Computed values

Task: estimate the r²SCAN result for NiPd2Be3 (P4/mmm).
Answer: heat of formation -0.5 eV/atom

Task: estimate the r²SCAN result for the silver manganese oxide AgMnO4 (Imma).
Answer: heat of formation -1.0 eV/atom

Q: What does a test of r2SCAN+U's magnetic order (no splitting calculated) give for orthorhombic DyMnO3?
A: The average altermagnetic spin splitting (HSE06) is 0.000 eV.

Q: What does PBE give for SnSiO3 (Pm-3m)?
A: The magnetic moment is 0.0 μB/atom.

Q: What does r²SCAN give for Tl2TeCl4 (I4/mmm)?
A: The heat of formation is -0.9 eV/atom.

Q: What does r2SCAN+D4 give for C5H2NBr3Cl2 (P1) (spin-unpolarized)?
A: The theoretical electronic band gap is 3.1 eV.

Q: What does r2SCAN+rVV10 give for RuReBr2Cl4 (C2/m)?
A: The atomic volume is 25 Å3/atom.

Q: What does r2SCAN+rVV10 give for Cs3Cr3Te4 (P63/m)?
A: The magnetic moment is 0.0 μB/atom.